| formula | symmetry | method | lowest plasmon energy for the most conductive or the average polarisation [eV] |
|---|---|---|---|
| Ti2AlSi3 (titanium aluminum silicide) | Amm2 | r²SCAN, for the best-conducting or the mean polarisation | 18.82 |